Calculated properties

## Mo solute at the (11-23)[1-100] STGB in hcp Ru, solute coverage of 1.21 nm⁻²
RPBE results
remark: the same calculation in r2SCAN missed its lab check
segregation energy at the most stable site, relative to the most stable site in bulk Ru (negative = bound): -0.30 eV

## ClF3(ads) on a-HfO2, OH site density 6.7 /nm², coverage 0.84 per nm², reacted: split into FCl (unbound) and 2 × F (on Hf), 2 Cl-F bonds opened
r2SCAN+rVV10 results
remark: not checked against measurements; one small patch, and a learned potential made the glass; other products may be lower
reactive adsorption energy relative to the gas-phase molecule (negative = exothermic): -3.24 eV

## amorphous InGaZnO4, O atom (bonded to 1 In, 1 Ga and 2 Zn; to 1 In, 1 Ga and 1 Zn without the defect; 3.75 Å from the defect) at interstitial H (charge +1; as a hydroxyl; nearest metals Zn at 2.2 Å, Zn at 2.4 Å, In at 2.5 Å, Ga at 2.7 Å and Ga at 2.8 Å)
HSE06 on r2SCAN geometries results
remark: such values missed their lab check; a learned potential made the glass
NQCC C_Q for ¹⁷O: -3.06 MHz

## sapphire (aluminum(III) oxide), silicon–vacancy complex (Si_Al–V_O), charge -2, spin 1/2, about C1 symmetry, nucleus: O with 3 Al at 1.78 to 1.85 Å, 2.37 Å from the atom with the most spin
HSE06 results
a_iso(¹⁷O): -82.1 MHz
¹⁷O anisotropic hfi parameter (A∥ − a)/2: -10.7 MHz
spin density integrated over the atom's Voronoi cell: 0.081 electrons
atomic s spin population ρs (PAW sphere): 0.009 electrons
p contribution to the site's PAW-sphere spin magnetisation: 0.050 electrons